According to r2SCAN+D3(BJ)-ATM, a neutral C monovacancy (VC) in wurtzite GeC (P63mc, #186) (48-atom cell) has a net spin magnetic moment per cell of 2 μB and a highest spin magnetic moment among all atomic sites of 0.121 μB.
According to DFT-PBEsol, a neutral Al monovacancy (VAl) (site 2 of 3) in InAl3N4 (P3m1, #156) (32-atom cell) (remark: doubtful: the moment doesn't fit the electron count, so bands are partly filled on this k-mesh) has a net spin magnetic moment per cell of 2.751 μB and a highest spin magnetic moment among all atomic sites of 0.433 μB.
At the DFT-PBEsol level, a neutral S-on-Ag antisite in Na3AgS2 (Ibam) (24-atom cell) shows a net spin magnetic moment per cell of 0.999 μB and a highest spin magnetic moment among all atomic sites of 0.252 μB.
At the DFT (LDA) level, a neutral Mg monovacancy (VMg) in KMgP (P4/nmm, #129) (24-atom cell) (remark: doubtful) shows a net spin magnetic moment per cell of 0.228 μB and a highest spin magnetic moment among all atomic sites of 0.023 μB.
At the PW91+U level, a neutral B-on-Fe antisite (BFe) in calcite-type FeBO3 (40-atom cell) shows a net spin magnetic moment per cell of 5 μB and a highest spin magnetic moment among all atomic sites of 4.250 μB.
At the DFT (r2SCAN) level, a neutral N monovacancy (VN) (next to 3 Si) in Zr3Si3N8 (R3, #146) (28-atom cell) shows a net spin magnetic moment per cell of 1 μB and a highest spin magnetic moment among all atomic sites of 0.084 μB.
At the hybrid DFT (HSE06) level, a neutral As monovacancy (VAs) in In3P2As (P3m1, #156) (24-atom cell) (remark: doubtful) shows a net spin magnetic moment per cell of 0.500 μB and a highest spin magnetic moment among all atomic sites of 0.059 μB.
At the rev-vdW-DF2+U level, vanadium-site W (W_V) in perovskite RbVF3 (1 in 8) shows a net spin magnetic moment per cell of 0.925 μB and a highest spin magnetic moment among all atomic sites of 2.733 μB.
At the DFT-PBEsol level, a neutral I vacancy in CsGeBr2I (Pm) (30-atom cell) (remark: doubtful: the moment doesn't fit the electron count, so bands are partly filled on this k-mesh) shows a net spin magnetic moment per cell of 0.556 μB and a highest spin magnetic moment among all atomic sites of 0.106 μB.
At the DFT (LDA) level, a neutral I monovacancy (VI) (site 2 of 2) in Ge3Br2I4 (P-3m1, #164) (36-atom cell) (remark: doubtful: the moment doesn't fit the electron count, so bands are partly filled on this k-mesh) shows a net spin magnetic moment per cell of 0.759 μB and a highest spin magnetic moment among all atomic sites of 0.085 μB.
According to DFT-PBEsol, Cd-site In (InCd) in CdPtF6 (R-3, #148) (1 in 4) (remark: doubtful) has a net spin magnetic moment per cell of 0.408 μB and a highest spin magnetic moment among all atomic sites of 0.078 μB.
At the DFT-PBE level, O-site H (HO) (4-fold site) in YNbO4 (P2/c, #13) (1 in 16) shows a net spin magnetic moment per cell of 1 μB and a highest spin magnetic moment among all atomic sites of 0.432 μB.
At the WC level, Si-site B (BSi) in alpha-cristobalite SiO2 (P41212, #92) (1 in 8) shows a net spin magnetic moment per cell of 1 μB and a highest spin magnetic moment among all atomic sites of 0.234 μB.
At the hybrid DFT (HSE06) level, a neutral N monovacancy (VN) (site 8 of 8) in GaAl7N8 (Cm, #8) (32-atom cell) (remark: doubtful) shows a net spin magnetic moment per cell of 0.500 μB and a highest spin magnetic moment among all atomic sites of 0.051 μB.
According to DFT (r2SCAN), Y-site Hg (HgY) in YAlN2 (R-3m, #166) (1 in 7) (remark: doubtful) has a net spin magnetic moment per cell of 1 μB.
At the vdW-DF-C09 level, a neutral Mg-on-Mn antisite (MgMn) (site 2 of 2) in MgMn4O8 (R-3m, #166) (26-atom cell) shows a net spin magnetic moment per cell of 19 μB and a highest spin magnetic moment among all atomic sites of 2.667 μB.
At the DFT (LDA) level, a neutral N interstitial (N_i) in GeSiN2O (Cc, #9) (30-atom cell) shows a net spin magnetic moment per cell of 1 μB and a highest spin magnetic moment among all atomic sites of 0.425 μB.
At the PBE+D3(BJ) level, As substituting for S (site 2 of 5) in ZrSn2S5Se (P3m1) (5% As) (remark: doubtful: the moment doesn't fit the electron count, so bands are partly filled on this k-mesh) shows a net spin magnetic moment per cell of 0.800 μB and a highest spin magnetic moment among all atomic sites of 0.244 μB.
At the DFT-PBE level, S-site Cl (ClS) in β-KBiS2 (1 in 14) (remark: doubtful) shows a net spin magnetic moment per cell of 0.140 μB and a highest spin magnetic moment among all atomic sites of 0.008 μB.
At the DFT (r2SCAN) level, F substituting for O (next to 1 W) in WO3 (P-421m) (1 in 24) (remark: doubtful) shows a net spin magnetic moment per cell of 0.333 μB and a highest spin magnetic moment among all atomic sites of 0.019 μB.
At the hybrid DFT (HSE06) level, a neutral Si monovacancy (VSi) (site 1 of 4) in SnSi4C5 (P3m1, #156) (30-atom cell) (remark: doubtful: the moment doesn't fit the electron count, so bands are partly filled on this k-mesh) shows a net spin magnetic moment per cell of 1.111 μB and a highest spin magnetic moment among all atomic sites of 0.365 μB.
According to DFT-PBEsol, a neutral N monovacancy (VN) (site 4 of 6) in InGa3Al2N6 (Pm, #6) (24-atom cell) (remark: doubtful) has a net spin magnetic moment per cell of 0.128 μB and a highest spin magnetic moment among all atomic sites of 0.021 μB.
According to hybrid DFT (HSE06), Sr3Mg5AlSb6 (P31m) (middle pair) (remark: doubtful) has a net spin magnetic moment per cell of 0.000 μB.
According to DFT-PBEsol, a neutral S-on-Pb antisite (SPb) in galena (PbS) (Fm-3m, #225) (32-atom cell) (remark: doubtful) has a net spin magnetic moment per cell of 1.942 μB.